First-principles data

According to evGW0 from r2SCAN, trigonal Cd3LaTlSe5 (space group P3m1) has a minimum vertical QP gap in eigenvalue-only self-consistent GW with fixed W (evGW0) of 1.86 eV.